compound; case; method; remark; ICOHP(Cl-Y), mean for added Cl bonded to 3 Y [eV]; average Cl–Y ICOBI of added Cl atoms coordinated to 3 Y
HCl/Y2O3(111) (bixbyite phase, coverage 9.3 nm⁻², clean starting surface); 1.94 nm² cell; r2SCAN+rVV10; "a rebuilt layer, which a real surface needn't reach; from a provisional projection"; -2.44; 0.35